| compound | symmetry | case | functional | resistivity times mean free path, ρλ (along c) [10⁻¹⁶ Ω m²] |
|---|---|---|---|---|
| CaTaIr | P4/nmm, tetragonal | lattice fixed to that of CaHfIr | GGA-PBEsol | 71.66 |
| Mg₄PdAg | P4/mmm, tetragonal | - | r²SCAN | 11.38 |
| ZrNbAs | P4/nmm, tetragonal | - | GGA-PBEsol | 17.86 |
| Y₃Ag₂Al | P4/mmm, tetragonal | - | r²SCAN | 29.00 |
| ZrTiB₄ | P6/mmm, hexagonal | SL with (m, n) = (1, 1) | GGA-PBEsol | 31.79 |
| LaSc₂Si₃ | P4/mmm, tetragonal | - | GGA-PBEsol | 9.169 |
| Ta₃Ti₂ | I4/mmm, tetragonal | - | r²SCAN | 7.377 |
| hexagonal NbB₂ | - | - | GGA-PBEsol | 5.858 |
| Ru₂Ga₃ | I4/mmm, tetragonal | - | r²SCAN | 20.65 |
| Y₂MoAl₃ | R-3m, rhombohedral | lattice fixed to that of Sc₂MoAl₃ | r²SCAN | 14.68 |
| Ca₂Mg₃La | P4/mmm, tetragonal | - | r²SCAN | 27.33 |
| Sc₃Ru₂Si | P4/mmm, tetragonal | lattice fixed to that of Sc₃Ru₂Ga | r²SCAN | 28.23 |